Computed values

monoclinic gallium(III) selenide(010) surface, t_film = 17.5 Å | DFT-PBE (remark: doubtful: it includes the strain energy of another functional's geometry) | surface energy 0.31 J/m²
LiScS₂(112̄0) surface [P6̄m2, no. 187], t_film = 4.3 Å | DFT-PBE (remark: doubtful: it includes the strain energy of another functional's geometry) | surface energy 0.33 J/m²
pyrite-type silicon diphosphide(001) surface, t_film = 8.5 Å | DFT-PBE (remark: doubtful: it includes the strain energy of another functional's geometry) | surface energy 0.50 J/m²
Ni [Fm-3m], (110) surface, 14.7 Å film | EAM (force field) | surface energy 1.72 J/m² [lab value: Ni (Fm-3m): mean surface energy = 1.94 J/m² (at melting point, in vacuum, zero creep)]
CsKO(110) surface [F4̄3m, no. 216], t_film = 4.7 Å | MACE-MPA-0 (machine-learned potential) | surface energy 0.10 J/m²
Zn3SSeTe [P3m1], (11-20) surface, 6.0 Å film | MACE-MPA-0 (machine-learned potential) | surface energy 0.26 J/m²
AgCuSn(100) surface [I4/mmm, no. 139], t_film = 6.2 Å | DFT-PBEsol (remark: doubtful: the cells may differ in a second way, such as a distortion that only some of them made, so their differences needn't come from the stated change) | surface energy 0.93 J/m²
CoPd₃(111) surface [Pm3̄m, no. 221], t_film = 4.5 Å | PET-OMat-S (machine-learned potential) | surface energy 1.40 J/m²